{"formula": "Ta4V2C3As3", "sg": "C2/c, #15", "xc": "r²SCAN", "magnitude of the V spin magnetic moment with spin-orbit coupling [μB]": 0.62}
{"formula": "AcCrSbO6", "sg": "Cc, #9", "xc": "r²SCAN+U", "magnitude of the Cr spin magnetic moment with spin-orbit coupling [μB]": 1.69}